First-principles data

Crystal	System	Functional	Remark	Result
V_O + N near the interface of a-Al2O3 on a-InGaZnO4	a-InGaZnO4 side of interface 1, d = 2.4 Å	r2SCAN	one site in one model; one charge is only metastable; the glass itself may hold the carrier; the defect moves or rebonds away from this site; includes a wider rearrangement of the stack; its depth differs with its charge; the same calculation in HSE06 missed its lab check	transition level above valence band of amorphous InGaZnO4 (+4/+3) 2.36 eV
O_i near the a-ZrO2/a-Al2O3 interface	site 1.2 Å deep on the a-Al2O3 side of interface 2, coordination 1 Al + 1 O + 1 Zr for q = 0, 2 Al + 1 Zr for q = -2	r2SCAN	one site in one model; the defect moves or rebonds away from this site; not converged with the cell's size; its depth differs with its charge; the same calculation in HSE06 missed its lab check	effective correlation energy U (charge -1) -0.57 eV